{"compound": "Ba2H6Mg", "space_group": "Fm-3m, #225", "system": "antimony substituting for magnesium, substitution level 1/8", "method": "r2SCAN", "substitution energy [eV]": 4.88}
{"compound": "MoTa7", "space_group": "P-1, #2", "system": "vanadium substituting for tantalum (next to 4 Mo and 4 Ta), substitution level 1/28", "method": "PBEsol", "substitution energy [eV]": 0.37}